Simulation summary

Formula; Space group; Theory; Shear modulus [GPa]; Young's modulus [GPa]; Poisson ratio; Density [g/cm³]; Hydrostatic bulk modulus [GPa]; Universal anisotropy index
Rb2TaBr6; Fm-3m; r2SCAN+rVV10; 5.7; 15.3; 0.36; 4.80; 17.7; 7.4
TiSbTe4; C2/m; r2SCAN+rVV10; 14.1; 37.0; 0.31; 6.25; 28.0; 2.9
RuPtP; F-43m; r²SCAN; 97.3; 259; 0.33; 12.6; 255; 2.3
C8H12Li2N2O13; P21/m; r2SCAN+rVV10; 15.3; 39.4; 0.28; 1.85; 21.3; 5.4